hydroxylated anatase TiO$_{2}$(001) at a terminal OH coverage of 4.7 nm⁻², surface Ti atom (bonded to 5 O, and to O of the adsorbate; 1.6 Å below the adsorbate-free surface's top heavy atom) beside the adsorbed product of the step O-Ti(C5Me5)(OMe)2* + H2O → O-Ti(C5Me5)(OH)(OMe)* + MeOH (earlier: Ti(C5Me5)(OMe)3 binds at O-H and loses OMe as MeOH), at a coverage of 0.78/nm² by r2SCAN on r2SCAN+rVV10 geometries (remark: the real surface's full reconstruction is left out; the product may have lower forms) → ground-state q$_{Bader}$(Ti) 2.35 e
Ti on Ru's site in amorphous Ru50Ti50, mean over sites by r²SCAN (remark: a learned potential made the glass) → electrons lost by Ti according to Bader charge analysis 0.87 e, V$_{Bader}$(Ti) 12.1 Å^3, local magnetic moment of Ti 0 Bohr magnetons, nearest-neighbor distance of Ti 2.45 Å
Au (Fm-3m), Ti migration by the vacancy mechanism, on Au's site, paired with a vacancy of Au by r²SCAN → QTAIM charge of Ti in the ground-state configuration 1.63 e, magnetic moment of Ti in the lowest-energy state 0.73 Bohr magnetons, ground-state relaxation volume -7.8 Å^3, nearest titanium-gold separation in the lowest-energy state 2.84 Å
amorphous SiO2 between TiN(001) electrodes with 1.7 more O per nm², Ti atom (bonded to 6 N at 1.98 to 2.37 Å; bonded to the added N; in the electrode's outer plane) at N on O's site (1.9 Å into the amorphous SiO2 from the electrode's outer plane) in a stack by r²SCAN (remark: one small model of the interface) → q$_{Bader}$(Ti) in the ground state 1.95 e
hexagonal ZrB$_{2}$ (zirconium diboride) (No. 191), Zr-site Ti (Ti$_\text{Zr}$) by r²SCAN → QTAIM atomic charge q(Ti) 1.51 e, magnetic moment on the Ti atom 0 Bohr magnetons, V$_{rel}$ -4.6 Å^3, shortest Ti-B interatomic distance 2.51 Å, shortest Ti-Zr interatomic distance 3.16 Å
cubic CoSi$_{2}$ (cobalt disilicide) (No. 225), (111) cleavage with Ti replacing Co atoms at the fracture plane, fluorite-type structure, 2.05 Ti per nm² (1 per 4 primitive surface cells), charge-neutral cell, cleaved between atomic planes 1.53 Å apart, Si-terminated on both sides, Ti on the relaxed surface after cleavage by r²SCAN → QTAIM atomic charge q(Ti) 1.26 e, shortest Ti-Si interatomic distance 2.534 Å, vertical position of Ti with respect to the outermost host atom (positive outward) -0.32 Å
o-Hf$_{0.5}$Zr$_{0.5}$O$_{2}$ layer with TiN(111) contacts on both sides and a surplus of 5.6 O atoms per nm², Ti atom (bonded to 2 N at 2.11 Å, 3 O at 2.15 to 2.25 Å and 1 Ti at 2.89 Å; 2.0 Å from the defect's centre; in the electrode's outer plane that the polarization points towards) at an N vacancy (1.1 Å into the electrode from the electrode's outer plane that the polarization points towards) in a stack by r²SCAN (remark: one small model of the interface; the oxide has a head-to-head domain wall) → q$_{Bader}$(Ti) in the ground state 1.34 e